DFT results

1. reaction SiH3Cl* → SiH3* + Cl* on Si-terminated MnP-type RhSi(011) (axes b < a < c) precovered with 10.1 F per nm², slab area 1.58 × 10⁻¹⁴ cm² per cell: RPBE//rev-vdW-DF2 (remark: the layer has a lower arrangement that the search missed; the barrier may be too high, as the path starts above the reactants' lowest state; the surface itself rearranges; counts from the reactant's rearranged layer; the top may be too high, as its layer is in a higher form than the reactant's; may include a further rebuilding of the surface; a lower path, on which other bonds change too, may exist; DFT didn't follow the whole path) energy of the transition state relative to the gas-phase reactant 4.13 eV
2. reaction Ir(EtCp)(chd)* → Ir(cyclo[CH2CHCHCHCHCH])(EtCp)* + H* on Ir(111) precovered with 5.6 NH per nm², 1.61 nm² cell, chd: 1,3-cyclohexadiene: optB88-vdW//rev-vdW-DF2 (remark: the same calculation in rev-vdW-DF2 missed its lab check on clean surfaces' barriers; counts from the reactant's rearranged layer; the search may have missed a lower arrangement of the layer; any barrier to entering the layer is left out) energy of the transition state relative to the gas-phase reactant 0.12 eV